[r2SCAN meta-GGA] B6 Ta2 Ti2 V1 (Cmmm): imaginary part of the interband dielectric function at 3 eV = 15, imaginary part of the interband dielectric function at 5 eV = 10
[r2SCAN meta-GGA] B2 Li2 S5 (Cmcm): calculated direct-gap volume deformation potential aV = -0.93 eV, modulus of hydrostatic compression = 19.5 GPa
[r2SCAN+rVV10] Cl6 Na2 Np1 Rb1 (R3): valence-band separation Ev1 − Ev2 within the VBM spin channel = 0.11 eV, energy distance to the opposite-spin VBM = 2.70 eV
[r2SCAN meta-GGA] Bi1 Cu4 Sb3 Sr2 (P4̄m2): average interband ε₂ between 800 and 2500 nm = 12